Calculated properties

Within PBE0-D3(BJ), the gas-phase reaction HfBr4 + HF → HfFBr3 + HBr (remark: not checked against measurements; the barrier from the reactants' complex may be much higher) is found to have an activation enthalpy at 298 K (one step, from separated reactants) of 3.4 kJ/mol and an activation entropy at 298 K and 1 bar (one step, from separated reactants) of -126 J/(mol K).
Within PBE0-D3(BJ)/SMD//B3LYP-D4, the aqueous cleavage of the Si-H bond of Si(GeH3)F2-H (a cluster model of SiGe) by OH⁻ (3 further explicit waters, etchant at 1 mol/L, associative path) (remark: this method missed its lab check; in ωB97M-V/SMD it lies below a neighboring minimum, so is no barrier from that side) is found to have a Gibbs energy of the third transition state relative to the separated reactants (2 H transfers, 25 °C) of 7.2 kJ/mol.
AB-type thermal ALD of Mo on Mo(110) (A = Mo(PhMe)2, B = NH₃) (doses: 10 Pa for 2 s then 100 Pa for 10 s, with 5 s purges) was studied in a mean-field microkinetic model on RPBE//rev-vdW-DF2 (worse than guessing on published processes) (remark: this model missed its lab check; the model has no sink for the precursor's carbon, so any that stays limits growth; no growth of Mo; that may be false, as this functional puts deposition too far uphill), where its net Mo growth per cycle (100 °C) equals 0.00 atoms/nm², its net Mo growth per cycle (200 °C) equals 0.00 atoms/nm² and its net Mo growth per cycle (300 °C) equals 0.00 atoms/nm².
an isolated pair of neutral Hf and Ir atoms (lowest electronic state found, relative to the separate atoms) was studied in scalar-relativistic LDA (remark: not checked against measurements; lacks spin-orbit coupling, which matters here), where its interaction energy (1.1 Å apart) equals 158.0 eV, its interaction energy (1.2 Å apart) equals 92.79 eV, its interaction energy (1.3 Å apart) equals 52.78 eV, its interaction energy (1.4 Å apart) equals 28.08 eV, its interaction energy (1.5 Å apart) equals 12.82 eV and its interaction energy (1.6 Å apart) equals 3.450 eV.